DFT results

## a free-standing (011) film of 8 cation layers cut from polar orthorhombic (Pca21) ZrO2, polar axis c, with 4 H2O taken up on each face and 1 × (H⁺ taken off on the positive face and H⁺ added on the negative face) per 38 Å² cell
r2SCAN+rVV10 results
remark: not checked against measurements
change from the bulk in the spacing between cation layers 1 and 2 (counted from the polarization's positive face): -7.3 %
change from the bulk in the spacing between cation layers 2 and 3 (counted from the polarization's positive face): 3.4 %
change from the bulk in the spacing between cation layers 3 and 4 (counted from the polarization's positive face): -1.2 %
change from the bulk in the spacing between cation layers 4 and 5 (counted from the polarization's positive face): 0.4 %
change from the bulk in the spacing between cation layers 5 and 6 (counted from the polarization's positive face): -0.3 %
change from the bulk in the spacing between cation layers 6 and 7 (counted from the polarization's positive face): 0.7 %